Q: What does r2SCAN+rVV10 give for NiAgSb6 (#12)?
A: The n(Sb 5p) per atom summed over filled states is 3.3 and the occupied Sb 5p band centre relative to E_F is -3.33 eV.